At the PBEsol (partly with r²SCAN force constants) + T-matrix and Boltzmann transport level, Hf on Ga's site in ZnInGaO4 in R3m (ordered model, charge +1, no free-carrier scattering, 1e20 defects/cm³) (remark: the same calculation in r2SCAN missed its lab check on dopants that give free carriers; the real, disordered material conducts heat much less well) shows a ⟨τ_ph-def⁻¹⟩ at 0.5 THz (mass difference only) of 0.016 ns⁻¹, a ⟨τ_ph-def⁻¹⟩ at 1 THz (mass difference only) of 0.27 ns⁻¹, a ⟨τ_ph-def⁻¹⟩ at 1.5 THz (mass difference only) of 1.8 ns⁻¹, a ⟨τ_ph-def⁻¹⟩ at 2 THz (mass difference only) of 7.3 ns⁻¹, a ⟨τ_ph-def⁻¹⟩ at 3 THz (mass difference only) of 21 ns⁻¹ and a ⟨τ_ph-def⁻¹⟩ at 4 THz (mass difference only) of 41 ns⁻¹.
At the transition-state theory on r²SCAN-D4//PBE0-D3(BJ) level, the gas-phase reaction InF3 + H2S → InF2(SH) + HF (remark: not checked against measurements; the saddle lies below the separated products; the reactants first form a complex; the barrier from the reactants' complex may be much higher; at the collision or kT/h limit) shows a decadic logarithm of the rate per molecule (s⁻¹) at T = 400 °C with 100 Pa of the co-reactant of 6.8.
At the RPBE on rescaled r²SCAN geometries level, a free-standing (100) slab, 0.41 nm thick, of silver in Fm-3m (2 monolayers) shows a density of states at the Fermi level of 0.338 states/(eV atom).
According to DFT (PBEsol), the band of the Ga-F stretch of F bonded to Ga (6 modes per cell) on GaN(10-10), with one F on each top Ga and one H on each top N (1.0 nm² surface cell) (remark: not checked against measurements) has an I_IR per cell (E ⊥ surface) of 110 km/mol.
At the HSE06 on r²SCAN+rVV10 geometries level, Ti-site-substituted SrTiO3 in the perovskite structure (1 C per 4 f.u.) (stress-free P1 structure) (remark: not checked against measurements) shows a calculated bandgap of 3.8 eV.
According to r²SCAN+rVV10, a freestanding HfO2 membrane with (101) faces and 8 cation layers, derived from the polar oIII polymorph (Pca2_1) (P ∥ c, 3 H2O(ads) per face, 36 Å² cell) (remark: not checked against measurements; it may have no barrier to the lower form; only metastable) has a mean metal–H2O distance for H2O bonded to 1 metal atom at the positive polar face of 2.31 Å and an avg. Bader partial charge of H2O (bound to 1 cation, positive polar surface) of 0.00 e.
At the B2GP-PLYP-D3(BJ)//ωB97X-D3(BJ) level, the electron-induced heterolytic cleavage CClI3 → CI3⁺ + Cl⁻ in the gas phase (remark: not checked against measurements) shows a thermodynamic energy threshold E_thr at 0 K of 6.61 eV.
According to r²SCAN+rVV10, a gain peak (mostly the wag of CH2 bonded to two C) in the infrared difference spectrum (after less before, reacting groups only, field normal to the surface, 20 cm-1 line width) of the step Si-H* + Si(nPr)(OMe)3 → Si-Si(nPr)(OMe)2* + MeOH on Si(100)-(2×1), with one H on each dimer atom (1.2 nm² cell) (remark: the product may have lower forms) has a harmonic vibrational wavenumber ν̃ of 1353 cm⁻¹.
According to r2SCAN meta-GGA, Ti solute at the Σ5(310)[001] STGB in fcc Al (preferred interstitial site, areal solute density 1/1.01 nm⁻²) (remark: this method missed its lab check; may depend on the cell's size) has a segregation energy ΔE_seg from a bulk Al substitutional site (negative if bound) of 0.72 eV.
At the PBEsol (partly with r²SCAN force constants) + T-matrix and Boltzmann transport level, the point defect Na_Ga in beta-gallium oxide in C2/m (q = -2 defects on Ga(oct) sites at 1E20/cm³, excl. free-carrier scattering) (remark: the same calculation in r2SCAN missed its lab check on dopants that give free carriers; the defect's scattering is probably a little low) shows an avg. phonon-defect scattering rate (ΔIFC only, f = 1.5 THz) of 2.0 ns⁻¹, an avg. phonon-defect scattering rate (ΔIFC only, f = 2 THz) of 9.0 ns⁻¹, an avg. phonon-defect scattering rate (ΔIFC only, f = 3 THz) of 70 ns⁻¹, an avg. phonon-defect scattering rate (ΔIFC only, f = 4 THz) of 74 ns⁻¹ and an avg. phonon-defect scattering rate (ΔIFC only, f = 6 THz) of 76 ns⁻¹.
At the DD-PBE0 on r²SCAN geometries level, an extra Ir atom in amorphous HfSiO4 (charge -1, Fermi level at mid-gap, mean over cells' lowest sites) (remark: not checked against measurements; a learned potential made the glass) shows an E_sol vs. isolated Ir atom of -1.90 eV.
At the r²SCAN+rVV10 level, one Rh atom on free-standing monolayer h-BN with a 21.8° tilt boundary of pentagons and heptagons, with N-N bonds (remark: not checked against measurements; the highest hop lies on one face, not in the crossing) shows a ΔE‡ for downward passage through the sheet, relative to the landing site on the upper face of 1.31 eV and a through-sheet diffusion barrier from below, starting at the landing site of 1.78 eV.
According to optB88-vdW//rev-vdW-DF2, the elementary step AlHCl2* → AlCl2* + H* at the Al/Co-terminated (110) surface of CoAl (remark: the same calculation in rev-vdW-DF2 missed its lab check) has an energy barrier for the surface reaction from the adsorbed initial state of 0.04 eV and a transition-state energy relative to the gas-phase reactant of -2.63 eV.
At the rev-vdW-DF2 level, the cleavage of Al(CH3)3* into Al(CH3)2* and CH3* on the aluminum-terminated (001) face of theta-CuAl2 already bearing 4.1 adsorbed CH3 per square nanometer (supercell area of 1.46 nm²) (remark: the saddle has no imaginary mode on a rigid slab; the surface itself rearranges) shows a d(Al–C) at the transition state for the bond being cleaved of 2.25 Å, a net atomic Bader charges summed over the adsorbate in the transition state of -0.30 e and a zero-point vibrational energy correction to the forward reaction barrier of 0.01 eV.
According to optB86b-vdW, a bilayer of WSSe (S-W-Se from the bottom) on MoSSe (Se-Mo-S from the bottom) in AbA BcB stacking (stacking listed bottom to top, anions in uppercase, layers strained to a common in-plane lattice constant) (remark: not checked against measurements) has a change in electrostatic potential from the bottom vacuum to the top vacuum of -52.7 mV, an interlayer shear mode of rigid layers of 17.9 cm⁻¹ and an interlayer breathing mode of rigid layers of 30.2 cm⁻¹.
At the PBEsol on r²SCAN geometries level, W diffusing by the vacancy mechanism in rhenium in P63/mmc (substitutional on the Re site, paired with V_Re) (remark: not checked against measurements) shows an E_m (3D) of 1.77 eV, an energy of the highest solute–vacancy exchange transition state above the lowest-energy solute–vacancy pair of 1.14 eV and a solute–vacancy binding energy (positive = attractive) of 0.11 eV.
According to HSE06-D3(BJ)//r²SCAN+rVV10, the reaction In* + CH3OH(g) → In(OCH3)* + H* (on O) at a top In atom (originally bonded to 5 O) on bare bixbyite In2O3(111) (1.78 nm² cell) (remark: not checked against measurements; a state may be metastable) has a reaction energy for uptake of the ligand of -0.72 eV.
According to r2SCAN meta-GGA, a Zn atom (bonded to 4 O; 2.45 Å from the defect) at interstitial H (charge +1; as a hydroxyl; nearest metals Zn at 2.4 Å, Zn at 2.4 Å, Zn at 2.5 Å, Ga at 2.6 Å and Ga at 2.7 Å) in a-Ga-Zn-O (cation ratio Ga:Zn = 1:1) (remark: such values missed their lab check; a learned potential made the glass; includes a lasting rearrangement of the glass) has a ⁶⁷Zn NQCC (C_Q) of 15.1 MHz and a η (EFG) of 0.76.
At the r²SCAN+rVV10//rev-vdW-DF2 level, Al(N(CH3)2)2I* → Al(N(CH3)2)I* + N(CH3)2* on the Al/Sc-terminated Al3Sc(111) surface (remark: the same calculation in rev-vdW-DF2 missed its lab check) shows an energy barrier for the surface reaction from the adsorbed initial state of 0.69 eV and a transition-state energy relative to the gas-phase reactant of -1.61 eV.
At the r²SCAN ΔSCF level, an O atom (neighbours Zn at 2.06 Å (which has 4 O), In at 2.09 Å (4 O), In at 2.12 Å (5 O); 2.04 Å from the defect) at an O vacancy (charge +2; the missing O was bonded to 4 In; nearest metals In at 1.8 Å, In at 2.2 Å, In at 2.2 Å, In at 2.8 Å and In at 3.6 Å) in amorphous InGaZnO_x (In/Ga/Zn molar ratio 5/1/6) (remark: not checked against measurements; a learned potential made the glass; includes a lasting rearrangement of the glass; without the cell's charged background, about 0.2 eV higher per unit of positive charge) shows an O 1s binding energy relative to the average for oxygen in the defect-free film of 0.20 eV.
According to ωB97M-V//ωB97X-D3(BJ), the gas-phase oxidative addition Ru(Me-amd)2(CO) + NH3 → RuH(Me-amd)2(NH2)(CO) (Me-amd: N,N'-dimethylacetamidinate) (remark: this method missed its lab check on transition metals' reaction enthalpies; a species has a lower, rearranged form) has a 298 K reaction enthalpy of 67.3 kJ/mol, a free enthalpy of reaction Δ_rG at 100 °C and 1 bar of 131.9 kJ/mol, a free enthalpy of reaction Δ_rG at 200 °C and 1 bar of 148.0 kJ/mol, a free enthalpy of reaction Δ_rG at 300 °C and 1 bar of 163.7 kJ/mol and a free enthalpy of reaction Δ_rG at 400 °C and 1 bar of 179.1 kJ/mol.
According to B3LYP-D4/C-PCM with no outer waters, [Ru(C6H5O2)(H2O)4]2+ in water (octahedral, doublet, ligand bound by 1 phenolic O and 1 phenolic OH, protonated at coordinated phenolic O; ligand, in any protonation state: catecholate) has an O–H bond length for the most positively charged H of 0.975 Å, a zero-point vibrational energy of 528.9 kJ/mol and a number of atoms coordinated to Ru of 6.
According to rev-vdW-DF2//r²SCAN+rVV10, the removal of one surface atom as AuBr2(g) on Br-covered Au(100) at a coverage of 17.8 Br atoms/nm², starting from the clean surface (1.34 nm² supercell) (remark: not checked against measurements; a rebuilt layer, which a real surface needn't reach; an upper bound) has an energy of removal at the most favourable site found, using surface ligands where any are needed of 0.94 eV.
According to r2SCAN meta-GGA, Te-doped monoclinic ZrO2 (P21/c) with 6.25% of cation sites substituted (cell and ions relaxed to zero stress, single Zr30Te2O64 SQS cell) (remark: not checked against measurements) has a smallest pseudocubic lattice constant of 5.176 Å, a second-longest pseudocubic lattice parameter of 5.227 Å and a length of the longest pseudocubic cell edge of 5.362 Å.